* interstitial oxygen near the SiO$_2$/Si(111) heterointerface, site in a-SiO$_2$ at 5.6 Å from interface no. 2, coordinated by 2 Si in the 0 state and by 2 Si in the -2 state: HISS (remark: one site in one model; shallow levels aren't counted; the defect moves or rebonds away from this site; its depth differs with its charge) equilibrium trap charge state with E$_F$ at E$_v$ of Si 0.00 e, thermodynamically stable charge state for E$_F$ at the Si CBM -2 e